DFT results

Task: estimate the HSE06 hybrid DFT result for Mo4MgCa3O16 in C2, #5 (under +1.5% shear between [001] and [010]).
Answer: computed smallest direct gap 4.261 eV